crystal  system  method  remark  result
O-precovered Ru(0001) (0.25 ML, hcp sites, 2×2)  C atom (bonded to H, 2 C and Ru, and to Ru of the surface) of intact adsorbed (benzene)(1,3-cyclohexadiene)ruthenium, adsorption density 0.99 nm⁻²  RPBE ΔSCF on r2SCAN+rVV10 geometries  its lab check passed, but had no case like this  Fermi-referenced C 1s XPS binding energy calibrated to a single measured peak 284.38 eV
OH-terminated α-cristobalite SiO<sub>2</sub>(101) bearing 4.9 single Si–OH groups per square nanometer  C atom (in C8H11O2Si; bonded to 2 C and Si) of the adsorbed product of the step O-H* + SiPh(OMe)3 → O-SiPh(OMe)2* + MeOH, adsorption density 0.61 nm⁻²  HSE06 ΔSCF on r2SCAN+rVV10 geometries  its lab check passed, but had no case like this; the product may have lower forms  C 1s XPS peak position on a binding-energy scale zeroed at the adsorbate-free surface's vacuum level and calibrated with one measured line 289.99 eV
bare W(110)  C atom (bonded to H and 2 N) of intact adsorbed 1,2,4-triazole, coverage 0.88 per nm²  RPBE ΔSCF on r2SCAN+rVV10 geometries  its lab check passed, but had no case like this  Fermi-referenced C 1s XPS binding energy calibrated to a single measured peak 285.74 eV
TiN(111) covered by 2/3 ML O + 1/3 ML OH, both on the N sites that continue the bulk lattice  C atom (bonded to 3 H and O; one of 4 alike) of intact adsorbed Hf(OMe)4, adsorption density 1.08 nm⁻²  RPBE ΔSCF on r2SCAN+rVV10 geometries  its lab check passed, but had no case like this; an idealized termination; the hole is probably overscreened in this small cell  Fermi-referenced C 1s XPS binding energy calibrated to a single measured peak 287.45 eV
half-monolayer (2×1) phase of O in triply coordinated sites on Mo(110)  C atom (bonded to H, O and 2 C) of intact adsorbed AlMe2(OiPr), adsorption density 0.89 nm⁻²  RPBE ΔSCF on r2SCAN+rVV10 geometries  its lab check passed, but had no case like this; at best metastable, as a reacted form is lower  Fermi-referenced C 1s XPS binding energy calibrated to a single measured peak 286.07 eV
Ir(111)-(2×2) with 0.25 ML of O in fcc sites  C atom (in CO; bonded to O, and to Ir of the surface; one of 2 alike) of reacted W(CO)6 (split into C4O4W (on Ir and O) and 2 × CO (on Ir)), adsorption density 0.98 nm⁻²  PBEsol ΔSCF on r2SCAN+rVV10 geometries  its lab check passed, but had no case like this; other products may be lower  Fermi-referenced C 1s XPS binding energy calibrated to a single measured peak 286.12 eV
amorphous Al2O3 with 7.2 OH per nm²  C atom (in C2H5Zn; bonded to 3 H and C) of reacted ZnEt2 (split into C2H5Zn (on O) and C2H5 (on Al)), coverage 0.45 per nm²  r2SCAN ΔSCF on r2SCAN+rVV10 geometries  its lab check passed, but had no case like this; one small patch, and a learned potential made the glass; the surface is metastable, as it has a lower form; other products may be lower  C 1s XPS peak position on a binding-energy scale zeroed at the adsorbate-free surface's vacuum level and calibrated with one measured line 289.51 eV
HfO<sub>2</sub>(-111) (monoclinic, hydroxylated, 2.3 terminal OH nm⁻² + 2.3 bridging OH nm⁻²)  C atom (in C5H7O2; bonded to O and 2 C; one of 2 alike) of reacted acetylacetone (enol) (split into C5H7O2 (on Hf) and H (on O)), adsorption density 0.76 nm⁻²  PBEsol ΔSCF on r2SCAN+rVV10 geometries  its lab check passed, but had no case like this; other products may be lower; less sure, as electrons probably drifted into a level that the hole pulls down  C 1s XPS peak position on a binding-energy scale zeroed at the adsorbate-free surface's vacuum level and calibrated with one measured line 292.17 eV
InGaZnO<sub>4</sub> (amorphous, bare surface)  C atom (in C2H5S; bonded to 2 H, C and S) of reacted EtSH (split into C2H5S (on Zn) and H (on O)), adsorption density 0.86 nm⁻²  HSE06 ΔSCF on r2SCAN+rVV10 geometries  its lab check passed, but had no case like this; one small patch, and a learned potential made the glass; other products may be lower  C 1s XPS peak position on a binding-energy scale zeroed at the adsorbate-free surface's vacuum level and calibrated with one measured line 291.17 eV
H-covered Si(100)-p(2×1) with all dimers doubly occupied (one H per dimer Si)  C atom (in CHF2; bonded to H and 2 F, and to Si of the surface) of reacted CF2 (turned into CHF2 (with H from the slab, on Si)), adsorption density 0.85 nm⁻²  HSE06 ΔSCF on r2SCAN+rVV10 geometries  other products may be lower  C 1s XPS peak position on a binding-energy scale zeroed at the adsorbate-free surface's vacuum level and calibrated with one measured line 293.16 eV